When V_Y-mediated La_Y diffusion in cubic yttrium(III) oxide (path: the lowest for long-range travel, charge -3) is calculated with r²SCAN (remark: a rival form or path lies close; not checked against measurements), the diffusion barrier at -1.5% volume change under isotropic (hydrostatic) strain is 2.762 eV, the diffusion barrier at +1.5% volume change under isotropic (hydrostatic) strain is 2.784 eV, the migration energy at -2% biaxial strain in the (001) plane for the most favorable orientation is 2.531 eV, the migration energy at +2% biaxial strain in the (001) plane for the most favorable orientation is 2.521 eV, the activation energy for migration in the most favorable orientation, uniaxially stressed along [110] to -1% strain is 2.760 eV and the activation energy for migration in the most favorable orientation, uniaxially stressed along [110] to +1% strain is 2.682 eV.
When the gas-phase abstraction Ru(chd)(CO)3 + Br → Ru(cyclo[CH2CHCHCHCHCH])(CO)3 + HBr (chd: 1,3-cyclohexadiene) is calculated with transition-state theory with Eckart tunneling on ωB97M-V//ωB97X-D3(BJ) (remark: not checked against measurements; overstated, as the saddle lies below the reactants), the log10 of the high-pressure-limit rate constant (cm³ molecule⁻¹ s⁻¹) at 100 °C is -11.6, the log10 of the high-pressure-limit rate constant (cm³ molecule⁻¹ s⁻¹) at 200 °C is -11.7, the log10 of the high-pressure-limit rate constant (cm³ molecule⁻¹ s⁻¹) at 300 °C is -11.7 and the log10 of the high-pressure-limit rate constant (cm³ molecule⁻¹ s⁻¹) at 400 °C is -11.6.